Computed values

According to r²SCAN+rVV10, Cs adatom on free-standing 1L 1H-WSe2 with one top-face Se atom exchanged for O (where it lands from above, in a periodic sheet of 81 atoms) (remark: the spin state depends on the k-mesh) has an ε_HOMO relative to E_vac on the atom's side of -3.03 eV and a LUMO level, with the atom-side vacuum level as zero of -2.96 eV. At the HSE06 level, interstitial H near the interface of ZrO2/SiO2 on Si(001) (0.7 Å into the amorphous SiO2 from interface 2, the first interface of SiO2 with ZrO2, bonded to 1 O at charge +1, bonded to 1 Si at charge -1) (remark: one site in one model; includes a wider rearrangement of the stack; its depth differs with its charge; this method missed its lab check; includes rebonding) shows a ΔQ = (Σ m_i ΔR_i²)^½ between charge states +1 and -1 of 12.7 amu^½ Å. At the rev-vdW-DF2 level, AlH(CH3)2* → AlH(CH3)* + CH3* on Cl-precovered (7.8 nm⁻²) Al/Ir-terminated IrAl(110) (1.02 nm² cell) (remark: this method puts whole depositions too far uphill; an adsorbed state may be short-lived; it may split as it lands; the layer rearranges into a higher form than its reference, and a lower one may exist) shows a reaction energy with each species adsorbed separately of -0.39 eV. According to binary-encounter-Bethe (BEB) theory on G0W0 levels//ωB97X-D3(BJ), gaseous SiMe2F2 (name: difluorodimethylsilane) (remark: this method missed its lab check) has a maximum total electron-impact ionization cross section of 10.6 Å². At the r²SCAN+rVV10 level, a free-standing (-111) film of 6 cation layers cut from monoclinic (P21/c) HfO2 (with 2 H2O taken up on each face, doped with 2 Y for Hf and 1 O vacancy per 44 Å² cell, dopants in the middle layers) (remark: not checked against measurements) shows an average ECN of Y of 6.35, an average nearest-neighbor bond length of Y of 2.260 Å, an average Bader charge of Y of 2.24 e, a distance between the two closest Y atoms of 3.53 Å, a minimum distance between Y and the oxygen vacancy of 1.94 Å and a change in bond vectors far from the dopant atoms (mean) of 0.04 Å. At the r²SCAN on HSE06 geometries level, a N dopant on an As site adjacent to a S dopant on an As site (N_As–S_As) in zinc-blende gallium arsenide (charge 0, spin 1/2, about Cs symmetry, nucleus: Ga with 1 N at 2.08 Å, 2 As at 2.55 Å and 1 S at 2.72 Å, with the most spin) (remark: this charge is never the stable one; probably depends on the cell's size; the isotropic part lacks core polarization; in a test radical the isotropic part was over 25% off the all-electron value) shows an isotropic hyperfine parameter a(⁶⁹Ga) of 2336 MHz and an anisotropic part (A∥ − a_iso)/2 of the ⁶⁹Ga hyperfine interaction of 18.7 MHz. At the RPBE ΔSCF on r²SCAN+rVV10 geometries level, a Cl atom (bonded to W, and to 2 Rh of the surface; Cl-W 2.59 Å, Cl-surface Rh 2.49 to 2.52 Å) of intact adsorbed WOCl4 on bare Rh(111) (coverage 1.01 per nm²) (remark: not checked against measurements; partly dissociated, with a bond stretched by over 18%; at best metastable, as a reacted form is lower) shows a Cl 2p3/2 binding energy shift relative to Cl bonded to W in gas-phase WOCl4 (work function of the adsorbate-free surface added) of -2.13 eV. According to r2SCAN, Ni_i diffusion in niobium carbide (space group Fm-3m) has a Q_Bader(Ni), lowest-energy state of 0.10 e, a magnetic moment of Ni in the lowest-energy state of 0 μ_B, a defect-induced volume change upon relaxation, lowest-energy state of 14.2 Å³, a d_min(Ni-C) in the lowest-energy configuration of 1.95 Å and a d_min(Ni-Nb) in the lowest-energy configuration of 2.27 Å.